First-principles data

| Formula | Case | Theory | Remark | Result |
|---|---|---|---|---|
| low-density a-InGaZnO$_{4}$ (ρ = 5.53 g/cm³) | O atom (bonded to 1 Ga and 2 Zn; 3.66 Å from the defect) at an O vacancy (charge +2; the missing O was bonded to 1 In and 2 Ga; nearest metals In at 2.1 Å, Ga at 2.6 Å, Ga at 2.6 Å, In at 3.3 Å and Zn at 3.4 Å) | r2SCAN | such values missed their lab check; a learned potential made the glass | ¹⁷O quadrupole coupling constant (C_Q) 4.17 MHz; asymmetry parameter of the nuclear quadrupole interaction 0.66 |
| amorphous Ga$_{2}$O$_{3}$ | O atom (bonded to 3 Ga; 3.22 Å from the defect) at interstitial H (charge -1; as H on metal; nearest metals Ga at 1.6 Å, Ga at 2.4 Å, Ga at 2.6 Å, Ga at 2.9 Å and Ga at 2.9 Å) | HSE06 on r2SCAN geometries | such values missed their lab check; a learned potential made the glass; the structure isn't a minimum in HSE06; usually not the lowest form at this charge | ¹⁷O quadrupole coupling constant (C_Q) 5.19 MHz |
| amorphous InGaZnO_x (In/Ga/Zn molar ratio 3/1/1) | O atom (bonded to 1 In, 1 Ga and 1 Zn; to 2 In, 1 Ga and 1 Zn without the defect; 2.56 Å from the defect) at an O vacancy (charge +2; the missing O was bonded to 2 In and 2 Zn; nearest metals Zn at 2.2 Å, Zn at 2.7 Å, In at 2.9 Å, Ga at 3.1 Å and Ga at 3.1 Å) | LAK on r2SCAN geometries | such values missed their lab check; a learned potential made the glass | ¹⁷O quadrupole coupling constant (C_Q) 4.96 MHz |
| amorphous In-Ga-Zn oxide (In:Ga:Zn = 4:2:3) | O atom (bonded to 1 In and 3 Zn; 3.94 Å from the defect) at interstitial H (charge +1; as a hydroxyl; nearest metals Zn at 2.3 Å, Zn at 2.4 Å, In at 2.7 Å, In at 2.8 Å and Ga at 2.9 Å) | r2SCAN | such values missed their lab check; a learned potential made the glass; the structure isn't a minimum in HSE06; includes a lasting rearrangement of the glass | ¹⁷O quadrupole coupling constant (C_Q) -1.46 MHz; asymmetry parameter of the nuclear quadrupole interaction 0.65 |
| amorphous InGaZnO_x (In/Ga/Zn molar ratio 1/2/1) | O atom (bonded to 2 Ga and 1 Zn; 3.82 Å from the defect) at an O vacancy holding two H (charge +2; as one H on metal and a hydroxyl; the missing O was bonded to 2 In, 1 Ga and 1 Zn; nearest metals Zn at 2.0 Å, Ga at 2.1 Å, In at 2.5 Å, In at 2.9 Å and Ga at 3.2 Å) | LAK on r2SCAN geometries | such values missed their lab check; a learned potential made the glass | ¹⁷O quadrupole coupling constant (C_Q) 4.66 MHz |
| amorphous InGaZnO_x (In/Ga/Zn molar ratio 1/1/2) | O atom (bonded to 1 In and 3 Zn at 1.97 to 2.25 Å), defect-free, quenched sample 3 | LAK on r2SCAN geometries | such values missed their lab check; a learned potential made the glass | ¹⁷O quadrupole coupling constant (C_Q) -4.35 MHz |
| amorphous InGaZnO_x (In/Ga/Zn molar ratio 2/1/1) | O atom (bonded to 2 In, 1 Ga and 1 Zn; 2.52 Å from the defect) at an O vacancy holding one H (charge -1; as H on metal; the missing O was bonded to 2 In and 2 Zn; nearest metals Zn at 1.5 Å, Zn at 2.1 Å, In at 2.5 Å, In at 2.5 Å and In at 2.9 Å) | LAK on r2SCAN geometries | such values missed their lab check; a learned potential made the glass; it may ionize in a larger cell; metals trap two of the electrons, and in HSE06 such forms are almost never as stable as charge +1; includes a lasting rearrangement of the glass | ¹⁷O quadrupole coupling constant (C_Q) -2.78 MHz |
| amorphous InGaZnO_x (In/Ga/Zn molar ratio 10/1/1) | O atom (bonded to 2 In and 1 Ga at 1.80 to 2.22 Å), defect-free, quenched sample 4 | r2SCAN | such values missed their lab check; a learned potential made the glass; the sign means little, as η is near 1 | ¹⁷O quadrupole coupling constant (C_Q) 3.38 MHz; asymmetry parameter of the nuclear quadrupole interaction 0.96 |
| amorphous In-Ga-Zn oxide (In:Ga:Zn = 1:3:2) | O atom (bonded to 1 Ga and 2 Zn; to 1 In, 1 Ga and 2 Zn without the defect; 1.90 Å from the defect) at an O vacancy holding one H (charge -1; as H on metal; the missing O was bonded to 2 Ga and 1 Zn; nearest metals Zn at 1.2 Å, Ga at 1.8 Å, Ga at 2.2 Å, Zn at 3.1 Å and Zn at 3.6 Å) | r2SCAN | such values missed their lab check; a learned potential made the glass; metals trap two of the electrons, and in HSE06 such forms are almost never as stable as charge +1; includes a lasting rearrangement of the glass | ¹⁷O quadrupole coupling constant (C_Q) 4.61 MHz; asymmetry parameter of the nuclear quadrupole interaction 0.50 |
| amorphous In$_{2}$O$_{3}$ | O atom (bonded to 4 In; 3.81 Å from the defect) at an O vacancy holding one H (charge +1; as H on metal; the missing O was bonded to 3 In; nearest metals In at 2.1 Å, In at 2.3 Å, In at 3.1 Å, In at 3.7 Å and In at 3.9 Å) | LAK on r2SCAN geometries | such values missed their lab check; a learned potential made the glass; includes a lasting rearrangement of the glass; the sign means little, as η is near 1 | ¹⁷O quadrupole coupling constant (C_Q) 2.60 MHz |
| amorphous ternary oxide containing gallium and zinc in a mole ratio of 1 to 2 | O atom (bonded to 1 Ga and 3 Zn; 3.80 Å from the defect) (the lower in coupling of 2 such) at interstitial H (charge +1; as a hydroxyl; nearest metals Ga at 2.4 Å, Zn at 2.5 Å, Zn at 2.5 Å, Zn at 2.6 Å and Zn at 2.8 Å) | LAK on r2SCAN geometries | such values missed their lab check; a learned potential made the glass; includes a lasting rearrangement of the glass | ¹⁷O quadrupole coupling constant (C_Q) -2.22 MHz |
| amorphous InGaZnO_x (In/Ga/Zn molar ratio 2/1/2) | O atom (bonded to 2 In and 1 Zn at 1.95 to 2.20 Å), defect-free, quenched sample 3 | HSE06 on r2SCAN geometries | such values missed their lab check; a learned potential made the glass | ¹⁷O quadrupole coupling constant (C_Q) 5.23 MHz |
| amorphous ternary oxide containing indium and gallium in a mole ratio of 1 to 1 | O atom (bonded to 2 In and 1 Ga; 2.85 Å from the defect) at an O vacancy (charge +2; the missing O was bonded to 2 In and 1 Ga; nearest metals In at 2.1 Å, In at 2.7 Å, Ga at 3.0 Å, Ga at 3.1 Å and Ga at 3.2 Å) | LAK on r2SCAN geometries | such values missed their lab check; a learned potential made the glass; includes a lasting rearrangement of the glass | ¹⁷O quadrupole coupling constant (C_Q) 5.45 MHz |
| amorphous InGaZnO_x (In/Ga/Zn molar ratio 5/1/3) | O atom (bonded to 2 In and 2 Zn; 2.83 Å from the defect) at an O vacancy (charge 0; the missing O was bonded to 3 In and 1 Ga; nearest metals In at 2.0 Å, In at 2.1 Å, In at 2.3 Å, Ga at 2.6 Å and In at 3.5 Å) | HSE06 on r2SCAN geometries | such values missed their lab check; a learned potential made the glass; it may ionize in a larger cell | ¹⁷O quadrupole coupling constant (C_Q) 1.95 MHz |
| amorphous In-Ga-Zn oxide (In:Ga:Zn = 5:1:6) | O atom (bonded to 2 In and 1 Ga; to 3 In and 1 Ga without the defect; 3.43 Å from the defect) at interstitial H (charge -1; as H on metal; nearest metals In at 1.9 Å, Zn at 1.9 Å, Zn at 2.4 Å, In at 2.5 Å and Ga at 3.2 Å) | LAK on r2SCAN geometries | such values missed their lab check; a learned potential made the glass; usually not the lowest form at this charge | ¹⁷O quadrupole coupling constant (C_Q) -3.51 MHz |
| amorphous ternary oxide containing indium and gallium in a mole ratio of 1 to 5 | O atom (bonded to 3 Ga; 3.38 Å from the defect) at an O vacancy (charge +2; the missing O was bonded to 1 In and 2 Ga; nearest metals Ga at 2.0 Å, In at 2.4 Å, Ga at 2.5 Å, Ga at 3.4 Å and Ga at 3.7 Å) | LAK on r2SCAN geometries | such values missed their lab check; a learned potential made the glass; the structure isn't a minimum in HSE06; includes a lasting rearrangement of the glass | ¹⁷O quadrupole coupling constant (C_Q) 5.36 MHz |
| amorphous InGaZnO_x (In/Ga/Zn molar ratio 2/2/1) | O atom (bonded to 2 In and 1 Ga at 1.89 to 2.12 Å), defect-free, quenched sample 5 | r2SCAN | such values missed their lab check; a learned potential made the glass | ¹⁷O quadrupole coupling constant (C_Q) 4.80 MHz; asymmetry parameter of the nuclear quadrupole interaction 0.45 |
| amorphous InGaZnO_x (In/Ga/Zn molar ratio 3/1/2) | O atom (bonded to 2 In and 1 Zn; to 2 In and 2 Zn without the defect; 2.70 Å from the defect) at an O vacancy holding two H (charge +2; as one H on metal and a hydroxyl; the missing O was bonded to 1 In, 1 Ga and 2 Zn; nearest metals Zn at 1.7 Å, Ga at 2.0 Å, Zn at 2.1 Å, In at 3.0 Å and Ga at 3.4 Å) | LAK on r2SCAN geometries | such values missed their lab check; a learned potential made the glass; includes a lasting rearrangement of the glass | ¹⁷O quadrupole coupling constant (C_Q) 3.70 MHz |
| amorphous ternary oxide containing indium and gallium in a mole ratio of 2 to 1 | O atom (bonded to 4 In at 2.13 to 2.24 Å), defect-free, quenched sample 1 | r2SCAN with semicore states | such values missed their lab check; a learned potential made the glass | ¹⁷O quadrupole coupling constant (C_Q) 2.78 MHz |
| amorphous In-Ga-Zn oxide (In:Ga:Zn = 1:1:4) | O atom (bonded to 2 In and 1 Zn; 3.76 Å from the defect) at interstitial H (charge -1; as a hydroxyl; nearest metals Zn at 2.2 Å, Zn at 2.3 Å, In at 2.5 Å, Zn at 2.7 Å and Zn at 2.9 Å) | LAK on r2SCAN geometries | such values missed their lab check; a learned potential made the glass; metals trap two of the electrons, and in HSE06 such forms are almost never as stable as charge +1; includes a lasting rearrangement of the glass | ¹⁷O quadrupole coupling constant (C_Q) 4.09 MHz |
| amorphous ternary oxide containing indium and zinc in a mole ratio of 1 to 2 | O atom (bonded to 1 In and 3 Zn; 3.10 Å from the defect) at an O vacancy holding two H (charge 0; as two H on metals; the missing O was bonded to 2 In and 2 Zn; nearest metals Zn at 1.9 Å, In at 2.1 Å, In at 2.2 Å, Zn at 3.0 Å and Zn at 3.3 Å) | LAK on r2SCAN geometries | such values missed their lab check; a learned potential made the glass | ¹⁷O quadrupole coupling constant (C_Q) 2.07 MHz |
| amorphous ternary oxide containing indium and zinc in a mole ratio of 2 to 1 | O atom (bonded to 2 In and 1 Zn at 1.95 to 2.16 Å), defect-free, quenched sample 1 | HSE06 on r2SCAN geometries | such values missed their lab check; a learned potential made the glass | ¹⁷O quadrupole coupling constant (C_Q) 5.17 MHz |